Simulation summary

crystal, symmetry, system, method, remark, result
Co2NiAl3, P3m1, -, PBEsol+DMFT, -, largest lasting moment of a d shell in the paramagnet 0.535 μB; largest instantaneous moment of a d shell 1.506 μB; mass enhancement of the quasiparticles 1.798
CrAl, Imma, "(110) surface, slab thickness = 3.7 Å", HSE06, doubtful: it includes the strain energy of another functional's geometry, surface energy 2.48 J/m2